Crystal  Case  Functional  Remark  Result
methylated a-SiO<sub>2</sub> representing SiOCH, with surface densities of 2.8 nm⁻² for Si-CH<sub>3</sub> and 1.4 nm⁻² for OH  reaction O-H* + Ru(tmm)(CO)3 → O-Ru(CO)3(tmm·H)* (Ru(tmm)(CO)3 = tricarbonyl(trimethylenemethane)ruthenium) at a full inhibitor layer of butyltrihydroxysilane (bound by Si(nBu)(OH)3 → SiC4H11O3* + H*; 2.8 per nm²), supercell area of 1.45 nm²  rev-vdW-DF2//r²SCAN+rVV10  not checked against measurements; from a constrained structure, not a true saddle; one patch of a glass that a learned potential made; the slab may have a lower form; the true top may be higher  TS energy relative to separated reactants 1.82 eV; E<sub>a</sub> from the adsorbed state 2.36 eV; ΔE<sub>TS</sub>, inhibited minus uninhibited surface, each at its best site 1.35 eV
Ru(0001) (clean surface)  reaction Ru(EtCp)(dmpd) → C14H19Ru* + H* (by C-H scission; Ru(EtCp)(dmpd) = (2,4-dimethylpentadienyl)(ethylcyclopentadienyl)ruthenium) at a full inhibitor layer of trimethoxy(propyl)silane (bound by Si(nPr)(OMe)3 → SiC6H15O3* + ½ H2; 1.9 per nm²), supercell area of 1.57 nm²  optB88-vdW//r²SCAN+rVV10  not checked against measurements; an unconfirmed saddle  TS energy relative to separated reactants 1.10 eV; E<sub>a</sub> from the adsorbed state 2.02 eV; ΔE<sub>TS</sub>, inhibited minus uninhibited surface, each at its best site 2.15 eV
amorphous Si3N4 with 4.3 NH2 and 4.3 NH per nm², carrying the product of N-H* + RuCp2 → N-Ru(C5H5)* + CpH  reaction Ru(C5H5)* + H2 → RuH(C5H5)* + H* (with that H on an atom that held the fragment), 1.16 nm² cell  optB88-vdW//r²SCAN+rVV10  not checked against measurements; its edge-sharing tetrahedra may be unusually reactive; one patch of a glass that a learned potential made; the slab has a lower form  TS energy relative to separated reactants 0.75 eV; final-state energy with products adsorbed, relative to reactants at infinite separation -0.14 eV